{"compound": "HBr-adsorbed GaN(101̄0) (surface density 1.0 HBr nm⁻², no preadsorbed species)", "system": "cell area 0.99 nm²", "method": "RPBE//r2SCAN+rVV10", "shift of the vacuum level from the unmodified surface, relative to the potential deep in the slab [eV]": 0.45}
{"compound": "initially clean m-WO₃(001) after O → 2 Cl exchange at 0.9 O sites per nm²", "system": "cell area 1.08 nm²", "method": "HSE06//r2SCAN+rVV10", "shift of the vacuum level from the unmodified surface, relative to the potential deep in the slab [eV]": 0.30}
{"compound": "β-Si₃N₄(101̄0) with 4.5 NH₂ per nm² and 4.5 NH per nm², after exchanging 0.8 NH₂ per nm² for Br", "system": "cell area 1.32 nm²", "method": "RPBE//r2SCAN+rVV10", "shift of the vacuum level from the unmodified surface, relative to the potential deep in the slab [eV]": 0.39}
{"compound": "2.9 HF/nm² adsorbed on fluorinated α-Al₂O₃(0001) with an initial bridging-F coverage of 15.3 nm⁻²", "system": "cell area 1.37 nm²", "method": "RPBE//r2SCAN+rVV10", "remark": "a rebuilt layer, which a real surface needn't reach", "shift of the vacuum level from the unmodified surface, relative to the potential deep in the slab [eV]": -0.08}
{"compound": "Cl adsorbed on clean Ge(100)-p(2×2) with tilted dimers, 7.8 atoms/nm²", "system": "cell area 1.28 nm²", "method": "RPBE//r2SCAN+rVV10", "remark": "a rebuilt layer, which a real surface needn't reach; r2SCAN+rVV10 missed its lab check on level shifts", "shift of the vacuum level from the unmodified surface, relative to the potential deep in the slab [eV]": 1.40}
{"compound": "initially bare rutile GeO2(110), after replacing 0.9 O per nm² by S", "system": "cell area 1.07 nm²", "method": "HSE06//r2SCAN+rVV10", "remark": "sensitive to the slab's thickness", "shift of the vacuum level from the unmodified surface, relative to the potential deep in the slab [eV]": 0.00}
{"compound": "HF-dosed hydroxylated m-ZrO₂(001), 7.5 bridging OH/nm² before dosing and 3.7 HF/nm² adsorbed", "system": "cell area 1.07 nm²", "method": "HSE06//r2SCAN+rVV10", "shift of the vacuum level from the unmodified surface, relative to the potential deep in the slab [eV]": 0.33}
{"compound": "initially bare 4H-SiC(11-20), after adsorbing 7.5 Cl per nm²", "system": "1.07 nm² cell", "method": "r2SCAN+rVV10", "remark": "this method missed its lab check on level shifts", "shift of the vacuum level from the unmodified surface, relative to the potential deep in the slab [eV]": 0.59}
{"compound": "Br-substituted hexagonal La₂O₃(0001), initially bare, with 5.8 O per nm² each swapped for 2 Br", "system": "cell area 1.20 nm²", "method": "rev-vdW-DF2//r2SCAN+rVV10", "remark": "a rebuilt layer, which a real surface needn't reach", "shift of the vacuum level from the unmodified surface, relative to the potential deep in the slab [eV]": 1.45}
{"compound": "anatase TiO₂(001), initially without adsorbates, modified by swapping 5.5 O per square nanometre for 2 Br apiece", "system": "cell area 1.28 nm²", "method": "RPBE//r2SCAN+rVV10", "remark": "a rebuilt layer, which a real surface needn't reach; the starting surface has a lower form", "shift of the vacuum level from the unmodified surface, relative to the potential deep in the slab [eV]": 1.53}
{"compound": "α-quartz SiO₂(0001) slab with 4.9 HF adsorbed per nm² of its initially bare, Si–O–Si-bridged face", "system": "cell area 1.44 nm²", "method": "HSE06//r2SCAN+rVV10", "remark": "a rebuilt layer, which a real surface needn't reach", "shift of the vacuum level from the unmodified surface, relative to the potential deep in the slab [eV]": -0.01}
{"compound": "HBr-treated bixbyite Y₂O₃(111) (bare before treatment, 0.5 HBr/nm² adsorbed)", "system": "cell area 1.94 nm²", "method": "r2SCAN+rVV10", "shift of the vacuum level from the unmodified surface, relative to the potential deep in the slab [eV]": 0.10}
{"compound": "initially clean rutile SnO₂(110) with 2.3 O atoms per nm² each replaced by 2 F atoms", "system": "cell area 1.29 nm²", "method": "HSE06//r2SCAN+rVV10", "remark": "sensitive to the slab's thickness", "shift of the vacuum level from the unmodified surface, relative to the potential deep in the slab [eV]": 0.85}
{"compound": "Si(111), with one OH on each top Si atom, after replacing 0.9 OH per nm² by F", "system": "1.15 nm² cell", "method": "RPBE//r2SCAN+rVV10", "remark": "r2SCAN+rVV10 missed its lab check on level shifts", "shift of the vacuum level from the unmodified surface, relative to the potential deep in the slab [eV]": 0.20}
{"compound": "C(100)-(2×1):H diamond, one H per dimer atom, loaded with 2.0 adsorbed HCl per nm²", "system": "cell area 1.01 nm²", "method": "RPBE//r2SCAN+rVV10", "remark": "a rebuilt layer, which a real surface needn't reach; r2SCAN+rVV10 missed its lab check on level shifts", "shift of the vacuum level from the unmodified surface, relative to the potential deep in the slab [eV]": 0.70}
{"compound": "initially bare GaAs(110), after adsorbing 8.9 O per nm²", "system": "1.35 nm² cell", "method": "HSE06//r2SCAN+rVV10", "remark": "a rebuilt layer, which a real surface needn't reach; r2SCAN+rVV10 missed its lab check on level shifts", "shift of the vacuum level from the unmodified surface, relative to the potential deep in the slab [eV]": 0.14}